Computed values

## W5RuIr4 (P4/mmm)
PBEsol results
E_f: -0.23 eV/atom